Calculated properties

According to HSE06+D3, an isolated sheet of InClBr2 (P1, no. 1) (thickness of 2 layers) has a cleavage energy of 0.1 J/m².
At the PBEsol+DMFT level, CsCrSe2(11-20) (R-3m, no. 166) (9.6 Å slab) shows a computed band gap of 0.4 eV.
According to HSE06, a neutral gold-site vacancy (site 2 of 2) in Ba2Au3Cu (Fmmm, no. 69) (36-atom host supercell, chemical potentials taken from the elemental phases) (remark: doubtful: it includes the strain energy of another functional's geometry) has a defect formation energy of 1.2 eV.
According to r²SCAN, palladium on the rhodium site in RhPtGe (F-43m, no. 216) (1-in-8 replacement) has a lattice constant a of 5.761 Å, a mean distance from the doped site to its 4 nearest neighbours of 2.531 Å and a change in volume per atom of 0.408 %.
At the PBEsol+DMFT level, the (100) surface of BaEr2NiO5 (Immm) (5.5 Å film) (remark: 4f levels left out) shows a computed band gap of 2.0 eV.
According to r²SCAN, Y substituting for Sc (site 3 of 3) in Sc5ZrRu6 (C2/m) (1 in 10) has a substitution energy of 0.7 eV.
At the HSE03 level, the (010) surface of Pt6Ge3Si (Amm2) (7.0 Å film) shows a work function of 4.9 eV.
At the SCAN level, Fe5Al8 (I-43m, no. 217) shows a density of states within about 0.4 eV of the Fermi level of 0.343 states/eV per atom, a spin polarisation near the Fermi level of -35.18 % and a largest spin moment on one atom of 2.126 μB.
At the rev-vdW-DF2 level, ordered Ba0.5Sr0.25Ca0.25(11-20) (R3m, no. 160) (4.2 Å slab) shows a work function of 2.5 eV.
According to r2SCAN+rVV10, BaOsF6(11-20) (R-3m, no. 166) (7.5 Å slab) (remark: doubtful: it includes the strain energy of another functional's geometry) has a surface energy of 0.4 J/m².
According to PBEsol, Zn3Se2Te(10-10) (P63mc, no. 186) (3.5 Å slab) has a surface energy of 0.3 J/m².
At the HSEsol level, TiPt2CuAl2(110) (P2/m, no. 10) (3.8 Å slab) (remark: doubtful: it includes the strain energy of another functional's geometry) shows a surface energy of 1.4 J/m².